Computed values

FeSc2VO6 in No. 1
functional: r2SCAN+U shifted to the HSE06 gap
direct absorption onset at α = 10 μm⁻¹: 1.98 eV
ideal solar cell efficiency η (thickness L = 0.5 μm, direct absorption): 19.7 %

Tm5V2O12 in No. 12
functional: r2SCAN+U shifted to the HSE06 gap
direct absorption onset at α = 10 μm⁻¹: 1.97 eV
ideal solar cell efficiency η (thickness L = 0.5 μm, direct absorption): 10.9 %

Fr2LiCeI6 in No. 225
functional: r2SCAN+U shifted to the HSE06 gap
direct absorption onset at α = 10 μm⁻¹: 5.82 eV
α at 589 nm (direct transitions only): 0.00 per μm
ideal solar cell efficiency η (thickness L = 0.5 μm, direct absorption): 0.0 %

Fr2KTmCl6 in No. 225
functional: r2SCAN+rVV10 shifted to the HSE06 gap
direct absorption onset at α = 10 μm⁻¹: 6.95 eV
α at 589 nm (direct transitions only): 0.00 per μm
ideal solar cell efficiency η (thickness L = 0.5 μm, direct absorption): 0.0 %

(NH4)2PuCl6 in No. 225
functional: r2SCAN+rVV10 shifted to the HSE06 gap
direct absorption onset at α = 10 μm⁻¹: 4.90 eV
α at 589 nm (direct transitions only): 0.00 per μm
ideal solar cell efficiency η (thickness L = 0.5 μm, direct absorption): 1.2 %

NaRa2NpO6 in No. 225
functional: r2SCAN shifted to the HSE06 gap
direct absorption onset at α = 10 μm⁻¹: 4.24 eV
α at 589 nm (direct transitions only): 0.00 per μm
ideal solar cell efficiency η (thickness L = 0.5 μm, direct absorption): 0.7 %

Li3TlTiS4 in No. 215
functional: r2SCAN+rVV10 shifted to the HSE06 gap
direct absorption onset at α = 10 μm⁻¹: 3.89 eV
α at 589 nm (direct transitions only): 0.00 per μm
ideal solar cell efficiency η (thickness L = 0.5 μm, direct absorption): 0.9 %

cubic perovskite AgNiF3 in No. 221
functional: r2SCAN+U shifted to the HSE06 gap
direct absorption onset at α = 10 μm⁻¹: 5.83 eV
α at 589 nm (direct transitions only): 0.00 per μm
ideal solar cell efficiency η (thickness L = 0.5 μm, direct absorption): 0.0 %

Cd4Be3Si3O12Se in P-43n
functional: r2SCAN shifted to the HSE06 gap
direct absorption onset at α = 10 μm⁻¹: 4.98 eV
α at 589 nm (direct transitions only): 0.00 per μm
ideal solar cell efficiency η (thickness L = 0.5 μm, direct absorption): 0.0 %

LiAl5S8 in No. 216
functional: r2SCAN shifted to the HSE06 gap
direct absorption onset at α = 10 μm⁻¹: 5.02 eV
α at 589 nm (direct transitions only): 0.00 per μm
ideal solar cell efficiency η (thickness L = 0.5 μm, direct absorption): 0.7 %

Rb2KIrF6 in No. 225
functional: r2SCAN shifted to the HSE06 gap
direct absorption onset at α = 10 μm⁻¹: 9.20 eV
α at 589 nm (direct transitions only): 0.00 per μm
ideal solar cell efficiency η (thickness L = 0.5 μm, direct absorption): 0.0 %

Fr2KYF6 in No. 225
functional: r2SCAN shifted to the HSE06 gap
direct absorption onset at α = 10 μm⁻¹: 9.27 eV
α at 589 nm (direct transitions only): 0.00 per μm
ideal solar cell efficiency η (thickness L = 0.5 μm, direct absorption): 0.0 %

Cs2AgI5 in Fmmm
functional: r2SCAN+rVV10 shifted to the HSE06 gap
direct absorption onset at α = 10 μm⁻¹: 1.79 eV
ideal solar cell efficiency η (thickness L = 0.5 μm, direct absorption): 26.4 %

C10H4Cl2N4S4 in No. 14
functional: r2SCAN+rVV10 shifted to the HSE06 gap
direct absorption onset at α = 10 μm⁻¹: 2.12 eV
ideal solar cell efficiency η (thickness L = 0.5 μm, direct absorption): 19.6 %

Rb2PbMnCl6 in Fm-3m
functional: r2SCAN+U+rVV10 shifted to the HSE06 gap
direct absorption onset at α = 10 μm⁻¹: 4.70 eV
α at 589 nm (direct transitions only): 0.00 per μm
ideal solar cell efficiency η (thickness L = 0.5 μm, direct absorption): 0.0 %

antifluorite K2O in No. 225
functional: r2SCAN shifted to the HSE06 gap
direct absorption onset at α = 10 μm⁻¹: 4.09 eV
α at 589 nm (direct transitions only): 0.00 per μm
ideal solar cell efficiency η (thickness L = 0.5 μm, direct absorption): 0.5 %

Ag2Be2F7 in C2/m
functional: r2SCAN shifted to the HSE06 gap
direct absorption onset at α = 10 μm⁻¹: 0.74 eV
ideal solar cell efficiency η (thickness L = 0.5 μm, direct absorption): 20.4 %

BaSrNiWO6 in F-43m
functional: r2SCAN+U shifted to the HSE06 gap
direct absorption onset at α = 10 μm⁻¹: 4.83 eV
α at 589 nm (direct transitions only): 0.00 per μm
ideal solar cell efficiency η (thickness L = 0.5 μm, direct absorption): 0.0 %

ScGaF6 in No. 225
functional: r2SCAN shifted to the HSE06 gap
direct absorption onset at α = 10 μm⁻¹: 9.43 eV
α at 589 nm (direct transitions only): 0.00 per μm
ideal solar cell efficiency η (thickness L = 0.5 μm, direct absorption): 0.0 %

Li5OsO6 in No. 12
functional: r2SCAN shifted to the HSE06 gap
direct absorption onset at α = 10 μm⁻¹: 1.47 eV
ideal solar cell efficiency η (thickness L = 0.5 μm, direct absorption): 26.6 %

ordered Mg0.75Zn0.25O in No. 215
functional: r2SCAN shifted to the HSE06 gap
direct absorption onset at α = 10 μm⁻¹: 5.00 eV
α at 589 nm (direct transitions only): 0.00 per μm
ideal solar cell efficiency η (thickness L = 0.5 μm, direct absorption): 0.0 %

Tl2AgRhF6 in No. 225
functional: r2SCAN shifted to the HSE06 gap
direct absorption onset at α = 10 μm⁻¹: 4.34 eV
α at 589 nm (direct transitions only): 0.00 per μm
ideal solar cell efficiency η (thickness L = 0.5 μm, direct absorption): 0.8 %

Rb4PbNp3O12 in No. 229
functional: r2SCAN shifted to the HSE06 gap
direct absorption onset at α = 10 μm⁻¹: 4.01 eV
α at 589 nm (direct transitions only): 0.00 per μm
ideal solar cell efficiency η (thickness L = 0.5 μm, direct absorption): 0.4 %

Rb4PbMg3F12 in No. 229
functional: r2SCAN shifted to the HSE06 gap with spin–orbit coupling
direct absorption onset at α = 10 μm⁻¹: 6.13 eV
α at 589 nm (direct transitions only): 0.00 per μm
ideal solar cell efficiency η (thickness L = 0.5 μm, direct absorption): 0.0 %

antifluorite Rb2O
functional: r2SCAN+rVV10 shifted to the HSE06 gap
direct absorption onset at α = 10 μm⁻¹: 3.90 eV
α at 589 nm (direct transitions only): 0.00 per μm
ideal solar cell efficiency η (thickness L = 0.5 μm, direct absorption): 0.9 %

Cs3Rh2O4 in No. 63
functional: r2SCAN shifted to the HSE06 gap
direct absorption onset at α = 10 μm⁻¹: 1.51 eV
ideal solar cell efficiency η (thickness L = 0.5 μm, direct absorption): 29.0 %

Na6VO5Br in No. 216
functional: r2SCAN shifted to the HSE06 gap
direct absorption onset at α = 10 μm⁻¹: 5.68 eV
α at 589 nm (direct transitions only): 0.00 per μm
ideal solar cell efficiency η (thickness L = 0.5 μm, direct absorption): 0.0 %

AcCrO3 in No. 221
functional: r2SCAN+U shifted to the HSE06 gap
direct absorption onset at α = 10 μm⁻¹: 5.43 eV
α at 589 nm (direct transitions only): 0.00 per μm
ideal solar cell efficiency η (thickness L = 0.5 μm, direct absorption): 0.0 %

Bi2Ti2O7 in Fd-3m
functional: r2SCAN shifted to the HSE06 gap
direct absorption onset at α = 10 μm⁻¹: 4.03 eV
α at 589 nm (direct transitions only): 0.00 per μm
ideal solar cell efficiency η (thickness L = 0.5 μm, direct absorption): 0.1 %

Cs2RbWF6 in Fm-3m
functional: r2SCAN+U shifted to the HSE06 gap
direct absorption onset at α = 10 μm⁻¹: 8.20 eV
α at 589 nm (direct transitions only): 0.00 per μm
ideal solar cell efficiency η (thickness L = 0.5 μm, direct absorption): 0.0 %

cubic perovskite RbPaO3
functional: r2SCAN shifted to the HSE06 gap with spin–orbit coupling
direct absorption onset at α = 10 μm⁻¹: 5.55 eV
α at 589 nm (direct transitions only): 0.00 per μm
ideal solar cell efficiency η (thickness L = 0.5 μm, direct absorption): 0.0 %

AgCl2 in No. 12
functional: r2SCAN+rVV10 shifted to the HSE06 gap
direct absorption onset at α = 10 μm⁻¹: 1.63 eV
ideal solar cell efficiency η (thickness L = 0.5 μm, direct absorption): 30.7 %